Calculated properties

crystal  space group  functional  enthalpy of formation [eV per atom]
RbLuSe2  P63/mmc  r2SCAN+rVV10  -1.97
LiSrAs  P63/mmc, #194  DFT-PBE  -1.03